Computed values

Ge (Fd-3m), interstitial Ag at the extrinsic stacking fault on (111), charge +1
functional: PBEsol on rescaled r2SCAN geometries (VASP)
remark: not checked against measurements
minimum segregation energy over sites in or beside the fault (negative for attraction): -0.171 eV

gas-phase reaction cyclo[CH(CH3)CH2CH2CH2CH2CH2] → cyclo[C(CH3)CH2CH2CH2CH2CH2] + H
functional: PBE0-D3(BJ)
remark: not checked against measurements
Δ_rH(298 K): 384.0 kJ mol⁻¹
entropy of reaction at 298 K and 1 bar: 130 J/(mol K)